Simulation summary

crystal & space group & case & method & remark & result & lab value \\
\hline
ordered In$_{0.25}$Ga$_{0.25}$Al$_{0.5}$Sb & I-4 & - & HSE06 & doubtful & conduction-band effective mass 0.16 m_e & - \\
ordered Cd$_{0.6}$Zn$_{0.4}$Te & I$\bar{4}$m2 & - & r2SCAN & - & mean atomic volume 32 A^3/atom & - \\
ordered Ga$_{0.25}$Al$_{0.75}$As & P$\bar{4}$3m & +3% biaxial strain parallel to (001), zero out-of-plane strain & PET-OMat-S+D3(BJ) (machine-learned potential) & - & strain energy E$_s$ 19.32 meV per atom; average in-plane stress (tensile positive) 4.255 GPa & - \\
CrMo2Os6Si3 & Immm & - & vdW-DF-cx & doubtful: it includes the strain energy of another functional's geometry & E$_{form}$ 0.0 eV per atom & - \\
AgAlTe$_2$ & I$\bar{4}$2d & - & r2SCAN & - & elastic tensor component C$_{44}$ 24.32 GPa; Poisson's ratio ν$_H$ in the Hill approximation 0.333; speed of sound (longitudinal, polycrystalline) 3.671 km s⁻¹; v$_t$ (polycrystal) 1.836 km s⁻¹; θ$_D$^el 195.9 K & - \\
Pt$_2$CuAl & Pmmm & - & r2SCAN+rVV10 & - & density of states within about 0.2 eV of the Fermi energy 0.224 states/eV per atom; Fermi velocity averaged over the Fermi surface 8.888 10⁵ m/s & - \\
ordered PtAl$_{0.75}$Ga$_{0.25}$ & Im$\bar{3}$m & - & rSCAN & doubtful: it includes the strain energy of another functional's geometry & E$_{form}$ -0.9 eV per atom & - \\
NiAs-type MgSe & P6$_3$/mmc & - & PET-OMAD-S (machine-learned potential) & without LO-TO splitting & highest phonon wavenumber at q = 0 (without LO–TO splitting) 360 cm-1 & - \\
Zr2VAl3 & R-3m & +1.2% uniaxial strain along [0001] & HSE06 & - & magnetization M 0.3 μB per atom & - \\
SrPtSb$_2$ & Cmmm & - & PBEsol & without LO-TO splitting & highest phonon wavenumber at q = 0 (without LO–TO splitting) 189 cm-1 & - \\
La$_3$Bi$_6$SbAs$_2$ & C2/m & - & PBEsol & - & bulk modulus B$_0$ 63 GPa & - \\
Ta$_2$C & R$\bar{3}$m & - & r2SCAN & - & calculated density 14.87 g/cm³; ⟨d$_{NN}$⟩ 2.176 Å; a-axis length 3.106 Å; c-axis lattice parameter 14.99 Å; ⟨d⟩ from the Ta site to its 3 NNs 2.176 Å & Ta2C (phase not stated): density = 15.1 g/cm³ (298 K, specific gravity relative to water) \\